1. C2N2Cl4 (space group P21/c): r2SCAN+rVV10 magnetic moment per atom 0.00 μB per atom
2. K3La3Te2S4 (space group R-3m): r²SCAN magnetic moment per atom 0.00 μB per atom
3. Cl3 Rb1 Sn1 (space group R3m): r²SCAN magnetic moment per atom 0.00 μB per atom
4. H1 V2 (space group P42/nnm): r²SCAN magnetic moment per atom 0.00 μB per atom
5. Co1 Mo1 O6 Te1 (space group P21212): r2SCAN+rVV10 magnetic moment per atom 0.00 μB per atom
6. Bi1 Hf3 Rh3 Sb2 (space group P3m1): r2SCAN+D4 magnetic moment per atom 0.00 μB per atom
7. Sr5Lu8O17 (space group C2/m): r2SCANh magnetic moment per atom 0.00 μB per atom
8. GaGe2As (space group Pmm2): r²SCAN magnetic moment per atom 0.00 μB per atom
9. GdCl2 (space group R3m): r2SCAN+D4 (remark: the magnetic order is undecided) magnetic moment per atom 2.67 μB per atom
10. Ba2NCl (space group R-3m): HSEsol magnetic moment per atom 0.00 μB per atom
11. Cl2 N1 P1 (space group Pna21): rev-vdW-DF2 magnetic moment per atom 0.00 μB per atom
12. NaMnFeO4 (space group Pc): r2SCAN+U (remark: the magnetic order is undecided) magnetic moment per atom 0.29 μB per atom
13. Cr1 F6 Na1 V1 (space group P312): r2SCAN+U (remark: the magnetic order is undecided) magnetic moment per atom 0.67 μB per atom
14. Be2 Cl3 H1 (space group C2): r2SCAN+rVV10 magnetic moment per atom 0.00 μB per atom
15. Au1 Sn2 (space group Fm-3m): r²SCAN magnetic moment per atom 0.00 μB per atom
16. Hf2 Hg1 Se1 (space group P-6m2): r²SCAN magnetic moment per atom 0.00 μB per atom